DFT results

Within r2SCAN, the rhombohedral Ni2PdPt(11-20) surface (space group R-3m) (8.0 Å film) is found to have a net magnetization of 0.66 μ_B/atom.